First-principles data

## film of tetragonal Mo2N(001) on cubic Rh2P(100)
r2SCAN+rVV10 results
work of separation: 4.07 J/m2
shortest interatomic distance across the interface: 2.14 angstrom
junction contact potential: -0.92 eV

## I4/mmm TiAl3(101) on Ibam Ba2ZnAs2(110)
r2SCAN+rVV10 results
remark: this method failed a lab check: work of separation
work of separation: 0.89 J/m2

## Pt(111) on a ReB2(10−10) (rhenium diboride type) substrate
r2SCAN+rVV10 results
work of separation: 4.65 J/m2
Young's contact angle: 0 degrees
metal–substrate distance: 2.05 angstrom

## film of rhombohedral InSe(0001) on trigonal Te(10-10)
r2SCAN+rVV10 results
work of separation: 0.23 J/m2
shortest interatomic distance across the interface: 3.50 angstrom
interface dipole: 0.03 eV

## CuZn(110) on ZrO2(110) (polar orthorhombic hafnia structure)
r2SCAN+rVV10 results
remark: this method failed a lab check: a work of adhesion's change between two substrates
work of separation: 1.27 J/m2
work of adhesion (capped at twice the metal surface energy): 1.27 J/m2
Young's contact angle: 102 degrees

## TiAl(101) on an Al-terminated AlB2(0001) (aluminium diboride type) substrate
r2SCAN+rVV10 results
remark: this method failed its lab check
work of separation: 3.01 J/m2
work of adhesion (capped at twice the metal surface energy): 3.01 J/m2
Young's contact angle: 62 degrees

## C2/m TaAs2(10-1) on P-3m1 BaMg2Bi2(0001)
r2SCAN+rVV10 results
remark: this method failed a lab check: work of separation
work of separation: 0.70 J/m2

## film of tetragonal Ba4As2O(101) on rhombohedral Ba2PCl(0001)
r2SCAN+rVV10 results
work of separation: 0.43 J/m2
shortest interatomic distance across the interface: 2.92 angstrom

## Pd(111) on an IrO2(100) (rutile type) substrate
r2SCAN+rVV10 results
work of separation: 2.32 J/m2
work of adhesion (capped at twice the metal surface energy): 2.32 J/m2
Young's contact angle: 77 degrees
metal–substrate distance: 1.68 angstrom

## film of cubic LuS(100) on orthorhombic CaTiO3(010)
r2SCAN+rVV10 results
remark: this method failed a lab check: work of separation
work of separation: 2.77 J/m2

## film of cubic NbRh3(100) on cubic CdS(100)
r2SCAN+rVV10 results
remark: this method failed a lab check: work of separation
work of separation: 2.68 J/m2

## Al3Sc(111) on an YSi(010) (CrB type) substrate
r2SCAN+rVV10 results
work of separation: 1.85 J/m2
work of adhesion (capped at twice the metal surface energy): 1.85 J/m2
Young's contact angle: 76 degrees
metal–substrate distance: 2.60 angstrom

## film of monoclinic MoTe2(001) on monoclinic Y2SiO5(10-1)
r2SCAN+rVV10 results
remark: this method failed a lab check: work of separation
work of separation: 0.35 J/m2

## film of trigonal Ge2Sb2Te5(0001) on trigonal Ac2O3(0001)
r2SCAN+rVV10 results
work of separation: 0.43 J/m2
shortest interatomic distance across the interface: 3.57 angstrom
interface dipole: 0.14 eV

## film of tetragonal BaTiO3(110) on tetragonal MnF2(100)
r2SCAN+rVV10 results
work of separation: 1.38 J/m2
shortest interatomic distance across the interface: 1.98 angstrom
interface dipole: -1.21 eV

## film of cubic CoSi(100) on tetragonal MgF2(100)
r2SCAN+rVV10 results
remark: this method failed a lab check: work of separation
work of separation: 0.45 J/m2

## R-3m B6O(01-12) on I4/mcm Ba3SiO5(110)
r2SCAN+rVV10 results
work of separation: 2.32 J/m2
shortest interatomic distance across the interface: 1.44 angstrom
interface dipole: 3.33 eV

## film of monoclinic Cu2SiSe3(010) on cubic BP(110)
r2SCAN+rVV10 results
work of separation: 1.37 J/m2
shortest interatomic distance across the interface: 2.03 angstrom
interface dipole: -0.35 eV

## film of cubic Co2FeAl(100) on cubic ZnTe(100)
r2SCAN+rVV10 results
remark: this method failed a lab check: work of separation
work of separation: 1.94 J/m2

## film of cubic ZrC(100) on orthorhombic PtSi(011)
r2SCAN+rVV10 results
work of separation: 2.63 J/m2
shortest interatomic distance across the interface: 1.85 angstrom
junction contact potential: -0.82 eV

## film of orthorhombic MgNb2O6(100) on hexagonal MoSe2(0001)
r2SCAN+rVV10 results
work of separation: 0.46 J/m2
shortest interatomic distance across the interface: 2.69 angstrom
interface dipole: -0.10 eV

## film of cubic Nb3Au(110) on rhombohedral LaAlO3(11-20)
r2SCAN+rVV10 results
remark: this method failed a lab check: work of separation
work of separation: 2.23 J/m2

## R-3 ZnPdF6(0001) on P63/mmc WSe2(0001)
r2SCAN+rVV10 results
work of separation: 0.48 J/m2
shortest interatomic distance across the interface: 2.92 angstrom
interface dipole: 2.99 eV

## film of cubic Si(110) on HfO2(010) (Pbca)
r2SCAN+rVV10 results
work of separation: 2.03 J/m2
shortest interatomic distance across the interface: 1.70 angstrom
interface dipole: 1.16 eV